ZnTa2O6 (R3) by DFT-r2SCAN -> enthalpy of formation -2.75 eV per atom